Calculated properties

ωB97M-V/SMD//B3LYP-D4 with no outer waters and a literature proton hydration energy run on aqueous equilibrium [MoO2(HPO4)(OH)(H2O)2]⁻ ⇌ [MoO3(HPO4)]²⁻ + 2 H2O + H⁺, ligand, in any protonation state: phosphate (remark: this method missed its lab check; the method's mean absolute error on like measurements is 4.1 log units) finished: acid dissociation exponent at 25 °C = 0.5, ΔrG° at 25 °C = 2.9 kJ mol⁻¹
binary-encounter-Bethe (BEB) theory on Hartree-Fock orbitals with an ωB97M-V threshold run on gaseous NbCl4(OSiMe3), name: tetrachloro(trimethylsiloxo)niobium (remark: not checked against measurements) finished: electron-impact total ionization cross section (TICS) at 12 eV = 0.189 Å², electron-impact total ionization cross section (TICS) at 15 eV = 2.32 Å², electron-impact total ionization cross section (TICS) at 20 eV = 8.85 Å², electron-impact total ionization cross section (TICS) at 30 eV = 18.1 Å², electron-impact total ionization cross section (TICS) at 50 eV = 25.9 Å², electron-impact total ionization cross section (TICS) at 70 eV = 27.6 Å²
HSE06 on r²SCAN geometries run on GaAs (F-43m), Si on As's site at the Ga core of the Lomer edge dislocation, Burgers vector 1/2⟨110⟩, line along ⟨110⟩, glide plane (001), core structure: 5/7 ring, one defect per 16.0 Å of line (remark: not checked against measurements; includes the potential of a charged line, which depends on the cell; the crystal between the cell's cores is strongly sheared) finished: Fermi level above the bulk VBM at which the defect at the core changes between charge states +1 and -1 = 0.37 eV
r2SCAN run on HfZrO4 (Pc), Si on Hf's site next to a vacancy of O, on the O site with 2 Hf + 1 Zr neighbours at a mean 2.11 Å, net spin 0 μB at charge +2 and 1 μB at charge +1 (remark: one charge is never the lowest (negative U); such values missed their lab check) finished: energy released on relaxing charge state +2 from the equilibrium geometry of charge state +1 to its own = 1.17 eV, dimensionless Huang–Rhys coupling constant S for the defect relaxing in charge state +2 from its charge +1 geometry = 39, ħω_eff, charge state q = +2, along the +2/+1 configuration coordinate = 25 meV, ħω_eff, charge state q = +1, along the +2/+1 configuration coordinate = 25 meV
r²SCAN+rVV10 run on acetylacetone (enol) adsorbed on Si(111), with one OH on each top Si atom, coverage 0.87 per nm², intact (remark: an idealized termination) finished: sum of the net atomic Bader charges over the adsorbate = 0.04 e, VL shift upon adsorption = -0.49 eV
r²SCAN+rVV10//rev-vdW-DF2 run on Ni(iPr-dad)2 adsorbed on Ni/Si-terminated NiSi(111) precovered with 7.8 Ni per nm², 1.54 nm² cell, iPr-dad: 1,4-diisopropyl-1,4-diazabutadiene (remark: the same calculation in rev-vdW-DF2 missed its lab check on clean surfaces; it binds differently on the clean surface) finished: coverage-induced change in adsorption energy from the clean surface (positive if weaker) = -1.34 eV
r²SCAN on HSE06 geometries run on h-BN (No. 194), Si–vacancy complex (Si_B–V_B), at the measured lattice, charge -3, spin 1/2, about C1 symmetry, nucleus: N with 2 B at 1.41 to 1.45 Å and 1 Si at 1.71 Å, 1.71 Å from the atom with the most spin finished: local spin population from Voronoi analysis = 0.031 electrons
r2SCAN run on amorphous Ga-Zn oxide (Ga:Zn = 1:2), Ga atom (bonded to 4 O; to 5 O without the defect; 2.50 Å from the defect) at an O vacancy holding one H (charge +1; as H on metal; the missing O was bonded to 3 Ga; nearest metals Ga at 1.8 Å, Ga at 1.9 Å, Ga at 2.5 Å, Zn at 3.4 Å and Zn at 3.6 Å) (remark: not checked against measurements; a learned potential made the glass; includes a lasting rearrangement of the glass; without the cell's charged background, about 0.2 eV higher per unit of positive charge; with the core hole its sign may differ) finished: initial-state contribution to the Ga 1s binding energy shift from the average over Ga atoms in the defect-free film = 0.26 eV, ΔEB(Ga 1s, initial state) with respect to the same site in the defect-free cell = -0.18 eV
r2SCAN run on amorphous InGaO_x (In/Ga = 1/1), H atom (neighbours Ga at 1.65 Å (which has 3 O), In at 1.89 Å (4 O); nearest O at 2.80 and 2.82 Å) at an O vacancy holding one H (charge +1; as H on metal; the missing O was bonded to 1 In and 2 Ga; nearest metals Ga at 1.6 Å, In at 2.2 Å, Ga at 2.8 Å, In at 3.4 Å and Ga at 3.6 Å) (remark: such values missed their lab check, which had only other elements; a learned potential made the glass; includes a lasting rearrangement of the glass) finished: ²H quadrupole coupling constant C_Q = 0.090 MHz, η (EFG) = 0.10
PBE0-D3(BJ) on r²SCAN+rVV10 geometries run on amorphous Hf2Si2O5N2 network, reaction Si-O + NH3 → Si-NH2 + H-O of one molecule with one Si-O bond, for a typical Si–O bond of 1.6 Å, with 2 O and 2 N neighbors on the attacked Si and 1 Si and 2 Hf on the leaving O, whose other bonds make angles of 94° and 154° with this bond (remark: not checked against measurements; a learned potential made the glass; other bonds change too; the search is unsure in glasses with a metal) finished: relative energy ΔE of the reactant complex (free gas + empty glass = 0) = 0.03 eV
TASK run on N_i point defect near the interface of a-Al2O3 on a-InGaZnO4, 1.1 Å into the amorphous InGaZnO4 from interface 1, bonded to 1 Ga + 2 O at charge +3, bonded to 1 Al + 1 Ga + 1 O + 1 Zn at charge -1 (remark: one site in one model; not converged with the cell's size; the same calculation in HSE06 missed its lab check) finished: effective correlation energy U for defect charge q = +2 = 0.47 eV
HSE06 run on an O vacancy with added H near the interface of amorphous HfO2 on amorphous SiO2, 5.5 Å into the amorphous SiO2 from interface 1 (remark: one site in one model; this method missed its lab check) finished: isotropic Si-29 hyperfine coupling constant of the atom with the largest spin density, charge state 0 = -1017.5 MHz